First-principles data

Compound & Symmetry & System & Theory & Remark & Result \\
\hline
RuSi & Pm-3m & in hydrostatic tension & r²SCAN & past the first instability in r2SCAN & minimum phonon frequency over q-points commensurate with a small supercell at an average linear strain of 6% (excluding acoustic modes at Γ, imaginary given as negative) -0.71 THz; minimum phonon frequency over q-points commensurate with a small supercell at an average linear strain of 8% (excluding acoustic modes at Γ, imaginary given as negative) -3.62 THz; minimum phonon frequency over q-points commensurate with a small supercell at an average linear strain of 12% (excluding acoustic modes at Γ, imaginary given as negative) -5.41 THz \\
cobalt monoaluminide & Pm$\bar{3}$m & in biaxial tension in (100), equal strains in the plane, free along its normal & r²SCAN & run without spin, though a magnetic state lies lower at the highest stress & lowest vibrational frequency of a small supercell biaxially strained by 4% (rigid translations removed, imaginary shown as negative) 4.99 THz \\